DFT results

According to r2SCAN ΔSCF on r2SCAN+rVV10 geometries, a Xe atom (bonded to Ru of the surface) of reacted XeF2 (split into Xe (on Ru) and 2 × F (on Ru)) on O-precovered Ru(0001) (0.25 ML, hcp sites, 2×2) (surface coverage 0.99 nm⁻²) (remark: its lab check passed, but had no case like this; other products may be lower) has a core-level Xe 3d5/2 binding energy (from the Fermi level, calibrated to one measured line) of 669.95 eV.

At the r2SCAN+rVV10//rev-vdW-DF2 level, MoO2(HBr)NBr adsorbed on Mo/N-terminated β-Mo2N(001) (remark: the same calculation in rev-vdW-DF2 missed its lab check) shows a formation energy (against Mo(s), HBr(g), NH3(g), H2O(g) and H2(g)) of -4.53 eV.

According to DFT-HSE06, substitutional W on the Ga site plus added F near the a-SiO$_2$/a-InGaZnO$_4$ heterointerface (interface model 2) (a-InGaZnO$_4$ side of interface 1, d = 2.5 Å) (remark: one site in one model) has a net spin moment (charge state +2) of 0.00 μB.

According to DFT-r2SCAN, the Σ67 (776)[1-10] symmetric tilt grain boundary in bcc W has a radius of the largest interstitial hole, to the nearest nucleus of 2.21 Å.

At the a collision-limit estimate on ωB97M-V//PBE0-D3(BJ) with Lindemann falloff level, the gas-phase reaction Al(N(CH3)2)2(iPr-amd) → Al(N(CH3)2)2 + iPr-amd (iPr-amd: N,N'-diisopropylacetamidinate) (remark: not checked against measurements) shows a log10 of an upper bound on the rate constant in s⁻¹ (300 °C, in 100 Pa of N2) of -25.7.

At the TASK level, an O vacancy with added H near the interface of amorphous HfO2 on amorphous InGa3Zn2O8 (2.5 Å into the amorphous InGa3Zn2O8 from interface 1) (remark: one site in one model; the glass itself may hold the carrier; the passivant doesn't stay bonded at the defect; includes a wider rearrangement of the stack; the same calculation in HSE06 missed its lab check) shows a transition level above valence band of amorphous InGa3Zn2O8 (+3/+1) of 2.21 eV.

At the DFT-PBEsol level, Rh-vacancy-assisted migration of Rh-site Ti in face-centered cubic Rh (path: the lowest for long-range travel) (remark: a rival form or path lies close; this method missed its lab check) shows a migration volume (positive if pressure raises the barrier) of 2.4 Å³, a slope of the migration barrier with tensile biaxial strain in the (111) plane (minimum over orientations) of -101 meV/%, a slope of the migration barrier with tensile biaxial strain in the (111) plane (maximum over orientations) of -33 meV/%, a slope of the migration barrier with tensile strain under uniaxial stress along [100] (minimum over orientations) of -114 meV/% and a slope of the migration barrier with tensile strain under uniaxial stress along [100] (maximum over orientations) of 31 meV/%.

At the optB88-vdW//rev-vdW-DF2 level, the cyclic adsorbate cyclo[CCHCHCHCHCH] on a Mo(110) slab (remark: the same calculation in rev-vdW-DF2 missed its lab check) shows a formation energy (against CH4(g) and H2(g)) of 4.83 eV.

According to rev-vdW-DF2//r2SCAN+rVV10, ZrCp(NMe2)3 adsorbed on dried amorphous SiO2, with strained, exposed Si and 1.4 free OH per nm² (molecularly adsorbed at 0.69 per nm²) (remark: the same calculation in r2SCAN+rVV10 missed its lab check; partly dissociated, with a bond stretched by over 18%; one small patch, and a learned potential made the glass; the surface is metastable, as it has a lower form; at best metastable, as a reacted form is lower in r2SCAN+rVV10) has an adsorption energy (negative if bound) of -3.11 eV.

According to RPBE, the Li-Pd-In compound LiPdIn$_2$ [Fm$\bar{3}$m, #225] (remark: not checked against measurements) has a ballistic conductance per area (across the (001) plane) of 0.621 ×10¹⁵ S/m², a ballistic conductance per area (across the (110) plane) of 0.638 ×10¹⁵ S/m², a ballistic conductance per area (across the (111) plane) of 0.659 ×10¹⁵ S/m² and a ballistic conductance per area (mean over all planes) of 0.640 ×10¹⁵ S/m².

According to RPBE at r2SCAN's lattice, a pair made of N on the O site and N on the O site in β-Ga$_2$O$_3$ [C2/m, #12] (charge 0, at a 3-fold site of O, C2h symmetry, atom: the other of the defect's two N, with 1 N and 3 Ga as neighbours) has a single-atom (Einstein) wavenumber (stiffest axis, with all other atoms held) of 659 cm-1.

According to HSE06 on r2SCAN geometries, a Ga atom (bonded to 4 O; 2.38 Å from the defect) at interstitial H (charge +1; as a hydroxyl; nearest metals Zn at 2.2 Å, Zn at 2.4 Å, Ga at 2.4 Å, Zn at 2.5 Å and Zn at 2.5 Å) in amorphous In-Ga-Zn oxide (In:Ga:Zn = 1:3:2) (remark: such values missed their lab check; a learned potential made the glass) has a quadrupole coupling C_Q of ⁷¹Ga of 22.5 MHz.